Calculated properties

Crystal	Symmetry	System	Functional	Remark	Result
SrLaON	R3m	-	DFT-HSE06	-	ion-clamped dielectric constant 5.04; RI 2.24; n_max − n_min 0.166; normal-incidence reflectance below the band gap 0.147; electronic polarizability 9.94 Å³ per formula unit
CdCuAgSiS₄	I4̄	electrons in the conduction band	r2SCAN + SOC	-	Seebeck coefficient (1e+18 cm⁻³ doping, 900 K) -447 uV/K; Seebeck coefficient (1e+19 cm⁻³ doping, 900 K) -255 uV/K; Seebeck coefficient (1e+20 cm⁻³ doping, 900 K) -101 uV/K
NiSnF₆ (nickel tin fluoride)	R3̄	-	r2SCAN+U	-	√⟨u²⟩ per Cartesian component for Ni at 298 K 0.085 angstrom; √⟨u²⟩ per Cartesian component for Sn at 298 K 0.080 angstrom; √⟨u²⟩ per Cartesian component for F at 298 K 0.113 angstrom
14H-silicon carbide	P3m1	-	DFT-r2SCAN	-	elastic compliance sum S11 + S12 at 0 K 1.64 1/TPa; compliance coefficient S13 (0 K) -0.14 1/TPa; compliance coefficient S33 (0 K) 1.80 1/TPa
YAg₂Si₂ (yttrium silver silicide)	I4/mmm	-	DFT-r2SCAN	-	unscreened plasma energy ħω_pl 4.4 eV; square root of the mean-square Fermi velocity 0.86 ×10⁶ m/s; ħω_ln 18 meV; Allen–Dynes root-mean-square phonon frequency ω2 24 meV; λ⟨(ħω)²⟩ 120 meV²; phonon energy at 50% of the integrated e-ph coupling strength λ 16 meV
Ba₂SiSe₄	P2₁/m	-	r2SCAN+rVV10	without LO-TO splitting	highest-frequency Γ mode without LO–TO splitting 434 1/cm
cubic diamond (carbon)	-	electrons in the conduction band	HSE06 + SOC	-	Seebeck coefficient (1e+18 cm⁻³ doping, 900 K) -696 uV/K; Seebeck coefficient (1e+19 cm⁻³ doping, 900 K) -497 uV/K; Seebeck coefficient (1e+20 cm⁻³ doping, 900 K) -302 uV/K; Seebeck coefficient (1e+21 cm⁻³ doping, 900 K) -126 uV/K
SnTe₂Se₆	C2/m	-	r2SCAN+rVV10	-	highest phonon frequency ω_max 242 1/cm; frequency of the uppermost LO branch as q → 0 242 1/cm; first moment of the normalized phonon density of states 120 1/cm; Debye characteristic temperature from the first moment of the phonon spectrum 231 K; largest phonon band gap 0 1/cm; zero-point vibrational energy 22.4 meV per atom
tugtupite (AlBeNa₄Si₄O₁₂Cl)	-	-	DFT-r2SCAN	without LO-TO splitting	highest-frequency Γ mode without LO–TO splitting 1137 1/cm
LaAgTa₂O₇ (lanthanum silver tantalum oxide)	I4̄m2	-	DFT-r2SCAN	-	position of the strongest Raman peak 906 1/cm; percent of the area under the Raman spectrum due to the strongest band 38; scattering efficiency of the strongest Raman line 590 ×10⁻⁹ per cm per sr; Raman scattering efficiency integrated over the whole spectrum 1600 ×10⁻⁹ per cm per sr; orientationally averaged clamped-ion permittivity 4.34
dittmarite-type KMgPO₄·H₂O	-	mobile holes (h⁺)	r2SCAN + SOC	The holes are so heavy that they may hop rather than move in bands, which the calculation assumes	Seebeck coefficient (1e+18 cm⁻³ doping, 600 K) 920 uV/K; Seebeck coefficient (1e+19 cm⁻³ doping, 600 K) 722 uV/K; Seebeck coefficient (1e+20 cm⁻³ doping, 600 K) 523 uV/K; Seebeck coefficient (1e+21 cm⁻³ doping, 600 K) 325 uV/K
Nb₉O₂₅P	I4̄	mobile holes (h⁺)	r2SCAN + SOC	-	Seebeck coefficient (1e+18 cm⁻³ doping, 900 K) 767 uV/K; Seebeck coefficient (1e+19 cm⁻³ doping, 900 K) 569 uV/K; Seebeck coefficient (1e+20 cm⁻³ doping, 900 K) 371 uV/K; Seebeck coefficient (1e+21 cm⁻³ doping, 900 K) 179 uV/K
SrCa(O2)2	C2/m	electrons	HSE06 + SOC	-	Seebeck coefficient (1e+18 cm⁻³ doping, 600 K) -692 uV/K; Seebeck coefficient (1e+19 cm⁻³ doping, 600 K) -494 uV/K; Seebeck coefficient (1e+20 cm⁻³ doping, 600 K) -298 uV/K; Seebeck coefficient (1e+21 cm⁻³ doping, 600 K) -114 uV/K
SrBi₂ZrO₆ (strontium bismuth zirconium oxide)	R3	mobile holes (h⁺)	r2SCAN + SOC	The holes are so heavy that they may hop rather than move in bands, which the calculation assumes	Seebeck coefficient (1e+18 cm⁻³ doping, 300 K) 768 uV/K; Seebeck coefficient (1e+19 cm⁻³ doping, 300 K) 569 uV/K; Seebeck coefficient (1e+20 cm⁻³ doping, 300 K) 371 uV/K; Seebeck coefficient (1e+21 cm⁻³ doping, 300 K) 171 uV/K
LaRhIn₅ intermetallic	P4/mmm	-	DFT-r2SCAN	-	median phonon energy weighted by contribution to the resistivity at 77 K 10 meV
BiRuO₄ (bismuth ruthenium oxide)	C2/c	at 600 kelvin	DFT-r2SCAN	-	size of cubic forces relative to harmonic forces in per cent for classical thermal motion 21; 4ph percentage of the scattering rate of heat-carrying modes 16; percentage of κ_lat carried by phonon coherences 21